{"compound": "Cu3TaTe4", "space_group": "P-43m", "system": "temperature: 900, bands: hse06, carriers: electrons, doping: 19", "method": "AMSET without the carriers' screening of phonons (r2SCAN's bands fitted to HSE06's, with spin-orbit coupling)", "AMSET-calculated electron mobility μ_e at 900 K [cm2/V·s]": 24, "AMSET electron mobility along the second-best axis at 900 K [cm2/V·s]": 24, "relative contribution of polar optical phonons to electron scattering in the pure crystal at 900 K [%]": 75, "polar optical phonon scattering rate of electrons in the pure crystal at 900 K [per ps]": 36.2, "μ_e (n = 10¹⁹ cm⁻³, 900 K, AMSET) [cm2/V·s]": 16, "AMSET n-type conductivity at 900 K for n = 10¹⁹ cm⁻³ [S/cm]": 26}
{"compound": "ZnMgTe2", "space_group": "I-42d", "method": "MPB, on r2SCAN with the gap of HSE06", "minimum pitch between two waveguides at 633 nm [nm]": 665}
{"compound": "Tl3AsS3", "space_group": "R3m", "system": "(21-31) surface", "method": "r2SCAN+rVV10", "surface energy σ [J m-2]": 0.4}
{"compound": "VLi2HO2", "space_group": "P-3m1", "method": "r²SCAN", "remark": "without LO-TO splitting", "top zone-centre optical mode [cm⁻¹]": 1008}